Calculated properties

Formula & Space group & Case & Functional & Calculated bandgap energy [eV] \\
\hline
ordered Hg0.2Mg0.8Se0.4Te0.6 & R3m & -0.8% uniaxial strain parallel to [11-20] & GW (G₀W₀@r2SCAN) & 1.79 \\